Simulation summary

breaking of the Si-N bond by HF₂⁻(aq) in SiN_x modeled as the cluster SiF₃-NH₂, microsolvated by 3 extra waters, 1 mol/L etchant, associative route, not the most favorable path found by PBE0-D3(BJ)/SMD//B3LYP-D4 (remark: this method missed its lab check; rough, as a constrained structure stands in for a saddle; ωB97M-V's Si-N barriers are far below those from measured etch rates) -> Gibbs free energy barrier at 25 °C (largest rise from the reactants or any preceding minimum) 61.6 kJ mol⁻¹
H₂PO₄⁻-assisted reaction Si(OH)₂F-OSiH₃ + H2O (aq, Si-O cleavage, SiO₂ cluster model), microsolvated by 3 extra waters, 1 mol/L etchant, associative route, not the most favorable path found by r2SCAN-D4/SMD//B3LYP-D4 (remark: this method missed its lab check) -> Gibbs free energy barrier at 25 °C (largest rise from the reactants or any preceding minimum) 56.1 kJ mol⁻¹
Si–Ge oxidation by HO₂⁻(aq) in SiGe modeled as the SiH₃-GeH₃ cluster, multistep oxidation in 1 M etchant with 3 extra explicit solvent waters by ωB97M-V/SMD//B3LYP-D4 (remark: this method missed its lab check; ωB97M-V's barriers for Ge and SiGe are far above those from measured etch rates) -> Gibbs free energy barrier at 25 °C (largest rise from the reactants or any preceding minimum) 48.5 kJ mol⁻¹, log10 of the per-bond transition state theory rate in s⁻¹ at 25 °C in 1 M etchant 4.3, log10 of the dilute-limit bimolecular TST rate constant per bond in M⁻¹ s⁻¹ at 25 °C 4.3
reaction of Si(OH)₃-Cl with aqueous H₃O⁺ that breaks the Si-Cl bond by acid hydrolysis, plus 3 explicit H2O, etchant conc. 1 M, proceeding associatively by DLPNO-CCSD(T)/CBS//B3LYP-D4 plus ωB97M-V/SMD solvation (remark: this method missed its lab check; probably too high, as the hydronium must stay beside the bond) -> Gibbs free energy barrier at 25 °C (largest rise from the reactants or any preceding minimum) 70.1 kJ mol⁻¹, log10 of the per-bond transition state theory rate in s⁻¹ at 25 °C in 1 M etchant 0.5